DFT results

Crystal	Space group	Theory	Result
BeGa₂S₄	I4̄2m, no. 121	r2SCAN meta-GGA	volumetric mass density 3.40 g/cm^3; decomposition energy (negative if stable) -16 meV atom⁻¹; atomization energy per atom 3.99 eV atom⁻¹
AgUF6	P42/m	r²SCAN+U	total magnetic moment per atom 0.0 μ_B/atom
KGaSe2	I4/mcm	DFT (PBE)	volumetric mass density 4.02 g/cm^3; decomposition energy (negative if stable) -43 meV atom⁻¹; atomization energy per atom 3.12 eV atom⁻¹
Ca₃As₂	P3̄m1, no. 164	r²SCAN+rVV10	total magnetic moment per atom 0.0 μ_B/atom